{"compound": "CaCo5Ge3", "space_group": "Cmcm", "method": "r2SCAN", "ρ × λ (worst axis) [×10⁻¹⁶ Ω m²]": 38.0, "current spin polarization [%]": 58}
{"compound": "In2SnSiP4", "space_group": "Fmm2, no. 42", "method": "r2SCAN", "abs. cross section per particle volume (small sphere in water, 400–700 nm) [μm²/μm³]": 8.4, "abs. cross section per particle volume (small sphere in water, 700–1350 nm) [μm²/μm³]": 2.5}
{"compound": "La3CoRh", "space_group": "P2_1/m, no. 11", "method": "r2SCAN", "ρ × λ (worst axis) [×10⁻¹⁶ Ω m²]": 33.6, "current spin polarization [%]": 16}
{"compound": "KAgPuBr5", "space_group": "C2/c, no. 15", "method": "r2SCAN+U", "spontaneous magnetization [T]": 0.20}
{"compound": "Ca4BiSbO", "space_group": "I4mm", "method": "r2SCAN+rVV10", "band-gap shift per unit pressure [meV/GPa]": -46.1, "calculated derivative of the band gap with respect to ln V [eV]": 2.26, "calculated dE_g^dir/d ln V [eV]": 1.58, "bulk modulus of elasticity [GPa]": 49.0}
{"compound": "Bi2ZnB2O7 (bismuth zinc oxyborate)", "space_group": "Pba2, no. 32", "method": "r2SCAN", "Bader partial charge averaged over Bi sites [e]": 2.00, "Bader partial charge averaged over Zn sites [e]": 1.35, "Bader partial charge averaged over B sites [e]": 2.42, "Bader partial charge averaged over O sites [e]": -1.46}
{"compound": "Ni2(SO4)3 (nickel(III) sulfate)", "space_group": "R-3, no. 148", "method": "r2SCAN+U", "Bader partial charge averaged over Ni sites [e]": 1.56, "Bader partial charge averaged over S sites [e]": 4.11, "Bader partial charge averaged over O sites [e]": -1.29}
{"compound": "Sb3TeI7", "space_group": "P3m1, no. 156", "method": "r2SCAN+rVV10", "mean atomic volume [Å³/atom]": 40}
{"compound": "Hf2BC", "space_group": "Cmcm, no. 63", "method": "r2SCAN", "Im ε_inter at ħω = 0.5 eV": 18, "Im ε_inter at ħω = 0.75 eV": 12, "Im ε_inter at ħω = 1 eV": 10, "Im ε_inter at ħω = 1.25 eV": 10, "Im ε_inter at ħω = 1.5 eV": 12, "Im ε_inter at ħω = 2 eV": 15}
{"compound": "TlAuThTe3", "space_group": "Cmcm, no. 63", "method": "r2SCAN+rVV10", "distance to the convex hull [meV atom⁻¹]": 0.0, "cohesive energy [eV atom⁻¹]": 4.21, "mass per unit volume [g cm⁻³]": 8.78, "formation enthalpy with spin-orbit coupling [eV atom⁻¹]": -0.842}
{"compound": "DyMoO4Cl", "space_group": "C2/m, no. 12", "method": "r2SCAN shifted to the HSE06 gap", "refractive index along the b axis at 589 nm": 1.91, "refractive index for 589 nm light polarised parallel to the c-axis": 2.04, "refractive index n at 589 nm for polarisation normal to (100)": 2.05}
{"compound": "C20H18N2O8", "space_group": "P-1, no. 2", "method": "r2SCAN+rVV10", "electron occupation of the 2p subshell per carbon atom": 2.6, "occupied C 2p band center relative to the valence band maximum [eV]": -4.83, "electron occupation of the 1s subshell per hydrogen atom": 0.6, "occupied H 1s band center relative to the valence band maximum [eV]": -5.94, "electron occupation of the 2p subshell per oxygen atom": 4.7, "occupied O 2p band center relative to the valence band maximum [eV]": -2.79}
{"compound": "C3H8NO6PZn", "space_group": "P2_1/c, no. 14", "method": "r2SCAN+rVV10 shifted to the HSE06 gap", "energy at which direct absorption first reaches 1 per micrometre [eV]": 6.99, "calculated E_onset − Eg [eV]": 0.22, "energy at which direct absorption first reaches 10 per micrometre [eV]": 7.72, "α_direct at λ = 589 nm [per μm]": 0.00, "theoretical maximum power conversion efficiency of a 0.5 μm thick solar cell from direct absorption [%]": 0.0}
{"compound": "TlBiMnBr6", "space_group": "P-31c, no. 163", "method": "HSE06", "calculated energy gap [eV]": 3.7}
{"compound": "CdCo2F6", "space_group": "P-31m, no. 162", "method": "r2SCAN+U", "main component Vzz of the EFG tensor at F [×10²¹ V/m²]": -7.37, "ηQ(F)": 0.47}
{"compound": "Bi3O4F", "space_group": "P2/c, no. 13", "method": "r2SCAN", "Pugh's ratio B/G": 2.16, "longitudinal acoustic velocity [km/s]": 2.58, "shear wave velocity [km/s]": 1.38, "average elastic wave velocity vm [km/s]": 1.54, "Debye temperature TD [K]": 175, "κ_min [W m⁻¹ K⁻¹]": 0.43}